| compound | space group | system | functional | remark | result |
|---|---|---|---|---|---|
| 4H-SiC | - | substitutional Fe impurity at the Si site, 4H polytype, charge 0, spin 2, on the hexagonal site of Si, about Cs symmetry, nucleus: C with 3 Si at 1.87 to 1.90 Å and 1 Fe at 1.98 Å, 1.98 Å from the atom with the most spin, mean of 2 alike | r2SCAN on HSE06 geometries | - | net spin on the atom (in its Voronoi cell) -0.025 electrons |
| pristine Cu(111) | - | I atom (bonded to 3 Cu of the surface) of adsorbed atomic I, adsorption density 1.14 nm⁻² | r2SCAN on r2SCAN+rVV10 geometries | - | Bader charge of I (ground state) -0.30 e; Bader charge of I (with the core hole, counting its charge) 0.05 e; adsorbate's gain of Bader electrons with the core hole (which overstates the charge transfer) 0.65 |
| amorphous SiO2 with 4.1 OH per nm², carrying the product of O-H* + Mo(PhEt)2 → O-Mo(PhEt)(PhEt·H)* | - | H2 adsorbed, 1.45 nm² supercell | r2SCAN+rVV10 | one patch of a glass that a learned potential made; the precursor's own reaction is doubtful; the slab has a lower form | shortest distance from the molecule's H to the surface's H 2.16 Å; net Bader charge of the adsorbed molecule 0.01 e |
| surface reaction TaNCl2(ads) + H(ads) → TaNCl(ads) + HCl(ads) on N-terminated ε-TaN(10-11) | - | - | harmonic transition-state theory on RPBE//rev-vdW-DF2 | only an estimate, as no saddle converged; a reactant or product has no intact minimum | log10 of the forward rate constant in s⁻¹ (200 °C, per site at unit coverages) -30.8; log10 of the forward rate constant in s⁻¹ (300 °C, per site at unit coverages) -23.2; log10 of the forward rate constant in s⁻¹ (400 °C, per site at unit coverages) -17.8 |
| wurtzite AlN with Zn on 16.7% of the cation sites and Ti on 16.7% of the cation sites | - | (0001) film at -1% biaxial strain, one quasi-random Al32Zn8Ti8N48 cell, single domain | r2SCAN+rVV10 | not checked against measurements | elastic constant C11 354 GPa; elastic constant C12 155 GPa; elastic constant C13 125 GPa; elastic constant C33 326 GPa; elastic constant C44 92 GPa |
| m-ZrO2 | - | zirconium vacancies, q = -4, defect density 1×10²⁰ cm⁻³, without phonon-carrier scattering, orientational average | r2SCAN + T-matrix and Boltzmann transport | this method missed its lab check on dopants that give free carriers; the defect's scattering is probably a little low; the change in the bonds probably reaches beyond the atoms calculated; the host's anharmonic force constants fit less well than usual; a lower structure may have been missed; this charge state may not be the stable one | lattice thermal conductivity at 200 K 9.27 W/(m K); lattice thermal conductivity at 400 K 5.89 W/(m K); lattice thermal conductivity at 600 K 4.49 W/(m K) |
| gas-phase dissociative ionization e⁻ + SiH2(NCMe) → SiH(NCMe) + H⁺ + 2 e⁻ | - | NCMe: acetonitrile | r2SCAN-D4//ωB97X-D3(BJ) | not checked against measurements | thermochemical threshold energy at 0 K 16.52 eV |
| Hf0.5Zr0.5O2 with the monoclinic P21/c structure, Mn acceptors on 6.25% of the cation sublattice, O-site vacancies (3.12%) providing charge compensation | - | fully relaxed Hf15Zr15Mn2O62 supercell, one special quasi-random structure | HSE06 hybrid DFT | not checked against measurements | mean optical permittivity 4.32 |
| β-ZrF4(100) carrying one extra ZrF4 formula unit | - | reaction ZrCl3* + F* + HCl(g) → ZrCl4* + HF(g) at the added Zr atom (originally bonded to 6 F), 1.54 nm² surface cell | HSE06-D3(BJ)//r2SCAN+rVV10 | not checked against measurements; a state may be metastable | reaction energy of the ligand's uptake 0.25 eV |
| Ru adatom on Au(2 ML)/Ru(0001), pseudomorphic | - | - | RPBE | the same calculation in r2SCAN+rVV10 missed its lab check on metal adatoms; the adatom is metastable, as it's lower once it enters or rearranges the surface; the added element's arrangement is assumed | adsorption energy from the free atom (negative if bound) -3.171 eV |
| clean (001) surface of C54-type TiSi2 | - | full inhibitor layer of butylphosphonic acid (bound by BuPO3H2 → PC4H10O3* + H*), 1.57 nm² supercell, coverage of 3.8 molecules/nm² | r2SCAN+rVV10 | sensitive to the site; some protons have moved; the slab has a lower form | mean length of the O-Ti bonds to the surface 1.99 Å; mean length of the O-Si bonds to the surface 1.73 Å; mean Bader charge of a molecule's largest adsorbed fragment -0.76 e; change in the cell's dipole moment from the uninhibited surface (positive if its positive end points outward) 0.33 e Å |
| gaseous GeF3Cl | - | - | PBE0-D3(BJ) | - | dipole moment 1.30 D; HOMO energy -10.68 eV; calculated HOMO-LUMO gap 8.58 eV; zero-point energy 23.0 kJ/mol; standard entropy at 298 K 326 J/(mol K); harmonic wavenumber of the strongest infrared band 776 cm-1 |
| low-density a-InGaZnO4 (ρ = 4.75 g/cm³) | - | O atom (bonded to 1 In and 2 Ga; 3.76 Å from the defect) at interstitial H (charge +1; as a hydroxyl; nearest metals In at 2.5 Å, In at 2.5 Å, Zn at 2.6 Å, In at 2.7 Å and In at 2.7 Å) | r2SCAN meta-GGA | such values missed their lab check; a learned potential made the glass | quadrupole coupling C_Q of ¹⁷O 5.34 MHz; field-gradient asymmetry η 0.36 |
| initially bare RuAl(110), after adsorbing 16.0 F per nm² | - | removal of one surface atom as AlF3(g), 1.00 nm² cell | RPBE//r2SCAN+rVV10 | not checked against measurements; a rebuilt layer, which a real surface needn't reach; an upper bound; r2SCAN+rVV10's magnetism here may be an artefact | removal energy (at the easiest site found, with any ligands taken from the surface) 1.70 eV |
| gas-phase protolysis Co(acac)2 + HCOOH → Co(HCOO)(acac) + Hacac | - | Hacac: acetylacetone (enol), acac: acetylacetonate | PW6B95-D3(BJ)//ωB97X-D3(BJ) | the same calculation in ωB97M-V missed its lab check on activation energies; the saddle lies below the separated products | activation enthalpy at 298 K (from separated reactants, quartet path) -7.7 kJ/mol |
| gas-phase reaction SnF3Cl → SnF3 + Cl | - | - | a collision-limit estimate on ωB97M-V//PBE0-D3(BJ) | not checked against measurements | log10 of an upper bound on the high-pressure rate constant in s⁻¹ (200 °C) -21.6; log10 of an upper bound on the high-pressure rate constant in s⁻¹ (300 °C) -14.9; log10 of an upper bound on the high-pressure rate constant in s⁻¹ (400 °C) -10.2 |
| bare Si(100) slab with p(2×2) dimer buckling | - | surface Si atom (bonded to 3 Si, and to Al of the adsorbate; 0.1 Å below the adsorbate-free surface's top heavy atom; one of 2 alike) beside reacted AlMe3 (split into C2H6Al (on Si) and CH3 (on Si)), adsorption density 0.85 nm⁻² | r2SCAN ΔSCF on r2SCAN+rVV10 geometries | its lab check passed, but had no case like this; other products may be lower | core-level Si 2p3/2 binding energy (from the vacuum level of the adsorbate-free surface, calibrated to one measured line) 103.63 eV; core-level Si 2p3/2 binding-energy shift (relative to the substrate's own line) -0.62 eV; initial-state part of the Si 2p3/2 shift (relative to the substrate's own line) -0.63 eV; final-state (screening) part of the Si 2p3/2 shift (relative to the substrate's own line) 0.01 eV |
| surface reaction SiCl2OC(CH3)(CHC(CH3)(O))(ads) → acac(ads) + SiCl2(ads) on PtSi(011) with Si termination (lattice parameters b < a < c) | - | acac: acetylacetonate | rev-vdW-DF2 | this method missed its lab check; the barrier may be far too high, as the path may not begin at the reactant's lowest pose | activation barrier from the adsorbed reactant 1.55 eV |
| amorphous mixed oxide of indium, gallium and zinc in the atomic proportions 1:4:1 | - | O atom (bonded to 2 Ga and 1 Zn; 2.93 Å from the defect) at interstitial H (charge -1; as H on metal; nearest metals Ga at 1.6 Å, Ga at 2.5 Å, In at 2.7 Å, Ga at 2.9 Å and Ga at 3.4 Å) | r2SCAN meta-GGA | not checked against measurements; a learned potential made the glass; usually not the lowest form at this charge; without the cell's charged background, about 0.2 eV higher per unit of positive charge; with the core hole its sign may differ | initial-state O 1s binding-energy shift (relative to its element's mean in the defect-free film) 0.01 eV; initial-state O 1s binding-energy shift (relative to the same atom without the defect) -0.05 eV |
| the gas-phase abstraction Co(tmeda)Cl2 + H → Co(CH3N(CH3)CH2CHN(CH3)CH3)Cl2 + H2 | - | tmeda: tetramethylethylenediamine | ωB97X-D3(BJ) | spin-contaminated | Hirshfeld charge on the Co in the first product 0.24 e |
| Pca2₁ Hf0.5Zr0.5O2 with 3.12% Mg on cation sites, compensated by vacancies on 1.56% of O sites | - | (111) epitaxial film, biaxial strain of 0%, alloy modelled by one Zr16Hf15MgO63 SQS, spatially uniform switching by oxygen transit through the metal planes, via Pbcm | DFT (PBEsol) | not checked against measurements | switching barrier 147.8 meV per formula unit; energy of the reversed state relative to the start, with the dopants left in place 0.5 meV per formula unit; spontaneous polarization (half the charge switched along c) 66.0 μC/cm² |
| reaction Si(CH3)(N(C(CH3)(NCH3))(CH3))* → SiN(C(CH3)(NCH3))(CH3)* + CH3* on Co(0001) | - | - | r2SCAN+rVV10//rev-vdW-DF2 | not checked against measurements | reaction energy (each species adsorbed separately) 0.26 eV |
| an isolated pair of neutral O and S atoms | - | lowest electronic state found, classical scattering by the repulsive part of the potential, by centre-of-mass energy | scalar-relativistic r2SCAN | not checked against measurements | momentum-transfer cross section (at 100 eV) 1.99 Å²; momentum-transfer cross section (at 300 eV) 1.17 Å²; momentum-transfer cross section (at 1000 eV) 0.483 Å²; momentum-transfer cross section (at 3000 eV) 0.192 Å² |
| amorphous mixed oxide of indium, gallium and zinc in the atomic proportions 4:1:1 | - | O atom (neighbours Zn at 1.89 Å (which has 4 O), Zn at 1.96 Å (5 O), In at 1.98 Å (5 O); 2.5 Å from the defect) at an O vacancy holding one H (charge -1; as H on metal; the missing O was bonded to 4 In; nearest metals Ga at 1.7 Å, In at 1.7 Å, In at 1.8 Å, In at 3.2 Å and Zn at 3.6 Å) | LAK ΔSCF on r2SCAN geometries | not checked against measurements; a learned potential made the glass; it may ionize in a larger cell; metals trap two of the electrons, and in HSE06 such forms are almost never as stable as charge +1; without the cell's charged background, about 0.2 eV higher per unit of positive charge | core-level O 1s binding-energy shift (relative to its element's mean in the defect-free film) -0.75 eV |
| TiAlN2 | I41/amd | F migration by the interstitial mechanism, at rest F takes a site of N and pushes that atom out, in the fastest direction, along [001] | PBEsol + harmonic transition-state theory on rescaled r2SCAN geometries and vibrations | not checked against measurements; most of the impurity would be trapped at vacancies, so a measured diffusivity would be lower; reaching this path from the most stable site may cost more | log10 of the diffusivity in m²/s (100 °C) -23.1; log10 of the diffusivity in m²/s (400 °C) -16.2; log10 of the diffusivity in m²/s (800 °C) -12.9; activation energy of diffusion (Arrhenius slope at 400 °C) 1.15 eV; log10 of the diffusion prefactor D0 in m²/s (400 °C) -7.5 |
| amorphous mixed oxide of indium, gallium and zinc in the atomic proportions 10:1:1 | - | Ga atom (with a share of the trapped electrons; neighbours O at 1.85 and 1.86 Å; nearest metal In at 2.90 Å; 2.86 Å from the defect) at an O vacancy holding one H (charge -1; as H on metal; the missing O was bonded to 3 In; nearest metals In at 2.1 Å, In at 2.2 Å, In at 2.4 Å, Ga at 2.9 Å and In at 3.5 Å) | HSE06 ΔSCF on r2SCAN geometries | not checked against measurements; a learned potential made the glass; it may ionize in a larger cell; metals trap two of the electrons, and in HSE06 such forms are almost never as stable as charge +1; includes a lasting rearrangement of the glass; without the cell's charged background, about 0.2 eV higher per unit of positive charge | core-level Ga 2p binding-energy shift (relative to its element's mean in the defect-free film) -0.45 eV |
| Al3Ta(110)-Al surface carrying an atomic Br adlayer | - | surface cell area 1.4 nm² | RPBE//rev-vdW-DF2 | not checked against measurements; lies above a mixture of thinner and denser layers in rev-vdW-DF2 | mean formation energy per adsorbate (5.7 per nm², against Br2(g)) -1.58 eV |
| gaseous tris(acetylacetonato)iridium (Ir(acac)3) | - | C atom (bonded to H and 2 C; one of 3 alike), isolated molecular species | r2SCAN ΔSCF on r2SCAN+rVV10 geometries | its lab check passed, but lacked some of these elements | core-level C 1s binding energy (from the vacuum level, calibrated to one measured line) 289.22 eV; core-level C 1s binding-energy shift (relative to C bonded to 4 H in gaseous CH4) -1.62 eV; initial-state part of the C 1s shift (relative to C bonded to 4 H in gaseous CH4) 0.11 eV; final-state (screening) part of the C 1s shift (relative to C bonded to 4 H in gaseous CH4) -1.73 eV |
| gaseous MeOH | - | name: methanol | binary-encounter-Bethe (BEB) theory on Hartree-Fock orbitals with an ωB97M-V threshold | - | peak total electron-impact ionization cross section 4.81 Å² |
| an O vacancy near the interface of amorphous Al2O3 on amorphous InGa3Zn2O8 | - | 1.9 Å into the amorphous Al2O3 from interface 2, at a site bonded to 2 Al | HSE06 hybrid DFT | one site in one model; this method missed its lab check | isotropic Al-27 hyperfine coupling of the atom with the most spin (charge state +1) 1087.8 MHz |
| clean GaN(10-10) surface | - | Si atom (in C4H12NSi; bonded to 2 C and N, and to N of the surface) of reacted SiMe3(NMe2) (split into C4H12NSi (on Ga and N) and CH3 (on Ga)), adsorption density 1.01 nm⁻² | HSE06 ΔSCF on r2SCAN+rVV10 geometries | its lab check passed, but had no case like this; other products may be lower | core-level Si 2p3/2 binding energy (from the vacuum level of the adsorbate-free surface, calibrated to one measured line) 106.40 eV |
| amorphous TiO2 substrate (OH density 4.1/nm²) after the Ru(tmm)(CO)3 precursor chemisorbs on O-H* without ligand loss to give O-Ru(CO)3(tmm·H)* | - | reaction Ru(CO)3(tmm·H)* + H2 → RuH(CO)3* + tmm·H2, supercell area 1.46 nm², p_gas = 10 Pa | transition-state theory on optB88-vdW//r2SCAN+rVV10 | not checked against measurements; one patch of a glass that a learned potential made; with estimated vibrations | log10 of the rate constant of the reaction from the adsorbed state in s⁻¹ (250 °C) -0.5 |